Computed values

| Compound | Symmetry | Functional | Lattice constant a [Å] | Lattice constant b [Å] | Lattice constant c [Å] |
|---|---|---|---|---|---|
| orthorhombic Y3AlC3 | No. 51 | r2SCAN | 7.050 | 3.582 | 9.970 |